Computed values

formula  space group  method  remark  result
Mg2Rh  I4/mmm  r²SCAN  -  ε_2 at 3 eV excluding the intraband (Drude) term 7.7; ε_2 at 5 eV excluding the intraband (Drude) term 4.6
C6H8BrN3O2  P2_1/c  r2SCAN+rVV10  -  E_above_hull 410 meV per atom; cohesive energy 4.44 eV atom⁻¹; calculated density 1.98 g/cm³
Ni2CuAl  P4/mmm  r²SCAN  -  G 91.0 GPa; modulus of elasticity 235 GPa; Poisson's coefficient ν 0.29; calculated density 7.71 g/cm³; B 189 GPa; Ranganathan–Ostoja-Starzewski anisotropy index 1.6
BaPm2F8  C2/m  r2SCAN shifted to the HSE06 gap  4f levels left out  absorption threshold for vertical transitions at α = 1 μm⁻¹ 9.41 eV; calculated absorption onset energy minus bandgap 0.17 eV; absorption threshold for vertical transitions at α = 10 μm⁻¹ 10.25 eV; α_direct at λ = 589 nm 0.00 per μm; photovoltaic efficiency limit of a 0.5 μm film from direct optical transitions 0.0 %
KCuTeBr6  C2  r2SCAN+rVV10  -  d_NN(Cu–Br) 2.38 angstrom; d_NN(Te–Br) 2.68 angstrom; d_NN(K–Br) 3.25 angstrom
Pd9AuSn2  P4/mmm  r²SCAN  -  unscreened Drude plasma energy 3.91 eV; −Re(ε)/Im(ε) at a wavelength of 633 nm 0.40; absorptance averaged over the solar spectrum in the opaque limit 36 %; fraction of daylight transmitted by a 10-nm-thick film 23 %; hyperbolic bandwidth 0.00 eV; avg. Im ε_inter for λ from 800 to 2500 nm 46
LaZrSbO6  P-31c  r²SCAN  -  E_above_hull 48 meV per atom; cohesive energy 6.17 eV atom⁻¹; calculated density 5.69 g/cm³; E_form (SOC) -2.915 eV atom⁻¹
Pd2MnIn  P4/mmm  r²SCAN  -  unscreened Drude plasma energy 5.82 eV; minimum Drude plasma frequency over polarization directions 5.04 eV; lowest plasmon excitation energy 11.86 eV; −Re(ε)/Im(ε) at a wavelength of 633 nm 0.19; absorptance averaged over the solar spectrum in the opaque limit 35 %; fraction of daylight transmitted by a 10-nm-thick film 34 %
BaAu2Si2  I4/mmm  r²SCAN  -  E_form -0.5 eV atom⁻¹
ordered Rh2ZnSn0.5Ge0.5  P4/mmm  r²SCAN  -  ε_2 at 0.5 eV excluding the intraband (Drude) term 27; ε_2 at 0.75 eV excluding the intraband (Drude) term 21; ε_2 at 1 eV excluding the intraband (Drude) term 19; ε_2 at 1.25 eV excluding the intraband (Drude) term 19; ε_2 at 1.5 eV excluding the intraband (Drude) term 17; ε_2 at 2 eV excluding the intraband (Drude) term 14
Zr6Ni16Al7  Fm-3m  r²SCAN  -  atomic volume 13 Å^3/atom
U4CoGa12  Im-3m  r²SCAN  -  G 74.6 GPa; modulus of elasticity 179 GPa; Poisson's coefficient ν 0.20; calculated density 9.81 g/cm³; B 98.5 GPa; Ranganathan–Ostoja-Starzewski anisotropy index 0.05